Calculated properties

Crystal & Symmetry & Theory & Result & expt. \\
\hline
cubic HgPdTi6 & Pm-3 & the RPA on formation and cohesion (on r²SCAN's orbitals) & cohesive energy by the RPA 4.15 eV per atom & - \\
tetragonal Al2CS & I-42d & the RPA on formation and cohesion (on r²SCAN's orbitals) & cohesive energy by the RPA 4.89 eV per atom; formation energy by the RPA -0.82 eV per atom & - \\
trigonal Mg2N2Sr & P-3m1 & the RPA on formation and cohesion (on r²SCAN's orbitals) & cohesive energy by the RPA 3.63 eV per atom; formation energy by the RPA -0.87 eV per atom & - \\
tetragonal Al4Ni2ZnZr & I4/mmm & the RPA on formation and cohesion (on r²SCAN's orbitals) & cohesive energy by the RPA 4.10 eV per atom & - \\
rhombohedral Ca2CuPd3 & R-3m & the RPA on formation and cohesion (on r²SCAN's orbitals) & cohesive energy by the RPA 3.46 eV per atom; formation energy by the RPA -0.612 eV per atom & - \\
monoclinic Mg3SeTe2 & Cc & the RPA on formation and cohesion (on r²SCAN's orbitals) & cohesive energy by the RPA 3.05 eV per atom; formation energy by the RPA -1.23 eV per atom & - \\
beta-Ca2SiO4 & P21/c & the RPA on formation and cohesion (on r²SCAN's orbitals) & cohesive energy by the RPA 5.83 eV per atom; formation energy by the RPA -3.34 eV per atom & formation enthalpy -2307.5 kJ/mol, or -3.4165 eV/atom (beta) \\
orthorhombic Mg2O4Si & Cmc21 & the RPA on formation and cohesion (on r²SCAN's orbitals) & cohesive energy by the RPA 5.39 eV per atom; formation energy by the RPA -2.95 eV per atom & Mg2O4Si (forsterite, Pnma): formation enthalpy -2178 kJ/mol (298 K) \\
cubic CoFe2Sn & F-43m & the RPA on formation and cohesion (on r²SCAN's orbitals) & cohesive energy by the RPA 3.94 eV per atom & - \\
Zr2N2S & P63/mmc & the RPA on formation and cohesion (on r²SCAN's orbitals) & cohesive energy by the RPA 6.68 eV per atom & - \\
orthorhombic Ga2GeO5 & Cmcm & the RPA on formation and cohesion (on r²SCAN's orbitals) & cohesive energy by the RPA 4.69 eV per atom; formation energy by the RPA -1.99 eV per atom & - \\
cubic GaPtTi6 & Pm-3 & the RPA on formation and cohesion (on r²SCAN's orbitals) & cohesive energy by the RPA 4.94 eV per atom & - \\